DFT results

Task: estimate the PET-OMAD-S (machine-learned potential) result for an ultrathin sheet of ordered Sn0.5Ge0.5Bi2Se4 (+1.2% biaxial strain in its plane).
Answer: E(ε) − E(0) 1.414 meV atom⁻¹ and mean in-plane stress (σxx + σyy)/2 (negative in compression) 0.907 N/m

Task: estimate the PET-OMat-S (machine-learned potential) result for Ga4AlP5 (Imm2) (-1% biaxial strain in the (010) plane).
Answer: E(ε) − E(0) 2.281 meV atom⁻¹ and mean biaxial stress (tension positive) -1.744 GPa

Task: estimate the GGA-PBEsol result for ordered Cd0.5Hg0.5BeS2 (#156) (+0.75% uniaxial strain along [0001]).
Answer: E(ε) − E(0) 0.449 meV atom⁻¹ and longitudinal stress in uniaxial tension (+) or compression (−) 1.005 GPa

Q: What does PET-MAD-S 1.6 (machine-learned potential) give for a sheet of In5GaTe4Se2 (+3% biaxial strain in its plane)?
A: The E(ε) − E(0) is 12.13 meV atom⁻¹ and the mean in-plane stress (σxx + σyy)/2 (negative in compression) is 1.601 N/m.

Task: estimate the PET-OMat-S (machine-learned potential) result for Fe4CoPt3 (#139) (+2.4% biaxial strain in the (001) plane).
Answer: E(ε) − E(0) 7.748 meV atom⁻¹ and mean biaxial stress (tension positive) 4.199 GPa

Q: What does PET-MAD-S 1.6+D3(BJ) (machine-learned potential) give for 3C-SiC (#216) (+2% biaxial strain in the (001) plane)?
A: The E(ε) − E(0) is 9.772 meV atom⁻¹ and the mean biaxial stress (tension positive) is 7.486 GPa.

Q: What does PET-OMat-S (machine-learned potential) give for PbCdSSe (#186) (-2.25% uniaxial strain along [0001], other dimensions held)?
A: The E(ε) − E(0) is 3.119 meV atom⁻¹ and the longitudinal stress in uniaxial tension (+) or compression (−) is -1.553 GPa.

Task: estimate the r2SCAN+D3(BJ) result for MoSTe (#160) (+2% uniaxial strain along [1-100], other dimensions held).
Answer: E(ε) − E(0) 4.463 meV atom⁻¹ and longitudinal stress in uniaxial tension (+) or compression (−) 3.318 GPa

Q: What does GGA-PBEsol give for rutile GeO2 (#136) (+4.5% shear strain between [100] and [001])?
A: The E(ε) − E(0) is 8.502 meV atom⁻¹ and the shearing stress is 6.376 GPa.

Q: What does PW91 give for ordered SnS0.5Te0.5 (#8) (-2% uniaxial strain along [100])?
A: The E(ε) − E(0) is 1.436 meV atom⁻¹ and the longitudinal stress in uniaxial tension (+) or compression (−) is -0.739 GPa.

Task: estimate the AM05 result for ordered NbAs0.5P0.5 (#44) (+2% biaxial strain in the (001) plane, other dimensions held).
Answer: E(ε) − E(0) 18.27 meV atom⁻¹ and mean biaxial stress (tension positive) 8.720 GPa

Task: estimate the MACE-MPA-0 (machine-learned potential) result for TaWTi6C8 (#10) (-1.5% uniaxial strain along [010]).
Answer: E(ε) − E(0) 3.596 meV atom⁻¹ and longitudinal stress in uniaxial tension (+) or compression (−) -7.512 GPa

Task: estimate the SevenNet-l3i5 (machine-learned potential) result for K2S2O4ClF (#6) (-3% uniaxial strain along [100]).
Answer: E(ε) − E(0) 1.000 meV atom⁻¹ and longitudinal stress in uniaxial tension (+) or compression (−) -0.492 GPa

Task: estimate the MACE-MPA-0+D3(BJ) (machine-learned potential) result for ordered Zr0.5Ti2.5N2O3 (#8) (-1% biaxial strain in the (001) plane).
Answer: E(ε) − E(0) 2.641 meV atom⁻¹ and mean biaxial stress (tension positive) -3.577 GPa

Task: estimate the vdW-DF result for NaAuTe (#194) (+1% uniaxial strain along [0001]).
Answer: E(ε) − E(0) 0.313 meV atom⁻¹ and longitudinal stress in uniaxial tension (+) or compression (−) 0.317 GPa

Q: What does PET-MAD-S 1.6 (machine-learned potential) give for KLiHI (#99) (+1.5% biaxial strain in the (100) plane)?
A: The E(ε) − E(0) is 1.585 meV atom⁻¹ and the mean biaxial stress (tension positive) is 0.578 GPa.